At the r2SCAN on HSE06 geometries level, Os on Ga's site in wurtzite GaN [P63mc] (charge +2, spin 1/2, about Cs symmetry, nucleus: Ga with 4 N at 1.92 to 2.01 Å, 3.19 Å from the atom with the most spin) (remark: the isotropic part lacks core polarization; in a test radical the isotropic part was over 25% off the all-electron value) shows an isotropic hyperfine parameter a(⁶⁹Ga) of -10.8 MHz and a dipolar hyperfine coupling T(⁶⁹Ga) (A∥ = A_iso + 2T) of -0.41 MHz.